Computed values

the orthorhombic Pd₃Pt₄ (100) surface [Immm, No. 71] (4.1 Å thick film) was studied in PBEsol, where its work function equals 5.17 eV.
the rhombohedral ThSrCl₆ (10-10) surface [R-3, No. 148] (9.8 Å thick film) was studied in r2SCAN (remark: doubtful: it includes the strain energy of another functional's geometry), where its surface energy equals 0.31 J m⁻².
Within HSE06, the (101) surface of Cu2ZrF8 [I422] (4.7 Å film) (remark: doubtful: two programs disagree under PBEsol) is found to have a calculated electronic band gap of 4.55 eV.
tetragonal Bi₄Ni [P4/nbm, No. 125] was studied in r2SCAN (remark: doubtful), where its density of electronic states g(E) within roughly 0.2 eV on either side of the Fermi level equals 0.462 states/eV per atom.
the trigonal Mo₂TaN₃ (10-10) surface [P-31m, No. 162] (4.3 Å thick film) was studied in PBEsol, where its density of electronic states g(E) within roughly 0.2 eV on either side of the Fermi level equals 0.579 states/eV per atom.
the tetragonal BeSiSb₂ (110) surface [I-42d, No. 122] (6.1 Å thick film) was studied in LDA, where its work function equals 5.07 eV.
Within r2SCAN, the tetragonal Ni₅Ru₄V₄ (100) surface [I4/m, No. 87] (4.6 Å thick film) is found to have a surface energy of 2.96 J m⁻².
Neutral antisite scandium on the yttrium sublattice (Sc_Y) (site 2 of 2) in triclinic ScY₃La₂Te₆ [P-1, No. 2] (36-atom supercell, elemental reference states) was studied in r2SCAN+SOC (remark: doubtful: it includes the strain energy of another functional's geometry), where its E_f equals 0.59 eV.
TiCuNi4 [R3m] was studied in EAM (force field), where its Voigt–Reuss–Hill shear modulus equals 59.14 GPa, its VRH Young's modulus equals 154.4 GPa, its highest Γ-point phonon frequency of the simulation cell equals 432.6 cm⁻¹, its ΔH_mix relative to TiCu₅ (F-43m) and TiNi₅ (F-43m) equals 18.99 meV atom⁻¹, its Poisson's ratio (Voigt–Reuss–Hill average) equals 0.305 and its polycrystalline longitudinal sound velocity equals 5.226 km/s.
Ga substituting for Si in V6RhSi [Pm-3] (1 in 4) was studied in HISS, where its density of electronic states g(E) within roughly 0.4 eV on either side of the Fermi level equals 0.637 states/eV per atom.
tetragonal Cr₅B₂Ge [I4/mcm, No. 140] was studied in r2SCAN, where its density of electronic states g(E) within roughly 0.4 eV on either side of the Fermi level equals 0.960 states/eV per atom.
Within PBEsol, orthorhombic AlCuPt₂ [Pmmm, No. 47] is found to have a bulk modulus B0 of 221 GPa.